First-principles data

## KNaNb2O6 in Pm
DFT (PBEsol) results
E_f: -2.57 eV/atom

## NiAs-type titanium monosulfide, -2.4% biaxial strain in the (10-10) plane, other dimensions held
r2SCAN+rVV10 results
remark: doubtful: the average over energy may be far from the value at the Fermi level itself, and can even change the other way
electronic DOS in a window of about ±0.2 eV centered on the Fermi energy: 0.571 states/eV per atom

## orthorhombic ordered Si0.5Sn0.5 in Pnnm, no. 58
HSE06 hybrid DFT results
calculated lowest direct bandgap: 0.746 eV

## monoclinic Co4Ir2Ni3 in C2/m, no. 12
DFT (PBEsol) results
cell volume per atom: 11.2 Å³/atom

## paramontroseite vanadium dioxide in Pnma, no. 62
HISS results
magnetic moment: 0.33 μB per atom

## cubic ordered Ga0.25Al0.75N in P-43m, no. 215, -0.75% biaxial strain in the (001) plane
PET-MAD-S 1.6 (machine-learned potential) results
mean phonon thermal conductivity κ_ph at a temperature of 300 K: 122.5 W/mK
300 K lattice thermal conductivity (LTC) transverse to the c axis: 121.5 W/mK
lattice thermal conductivity κ_L along c at room temperature: 124.5 W/mK
directionally averaged lattice thermal conductivity at room temperature without isotope scattering: 129.1 W/mK

## monoclinic ordered Pb2SnSTe1.5Se0.5 in C2, no. 5
r2SCAN+SOC results
remark: doubtful: it includes the strain energy of another functional's geometry
E_f: -0.41 eV/atom

## rhombohedral AuGaS2 in R-3m, no. 166
DFT-LDA results
electron band mass: 0.23 mₑ

## cubic MgHfZn2 in Fm-3m, no. 225
HSE06 hybrid DFT results
min. optical phonon freq. at Γ (imag. as negative): 144.1 1/cm

## ZrGeO4 in Cmmm, at 6 GPa
r2SCAN0 results
calculated energy band gap: 4.39 eV

## trigonal TiMo3S5Te3 in P3m1, no. 156
rVV10 results
E_f: -0.71 eV/atom

## monoclinic LaNbS4 in P2/c, no. 13
DFT (PBEsol) results
min. optical phonon freq. at Γ (imag. as negative): 61.52 1/cm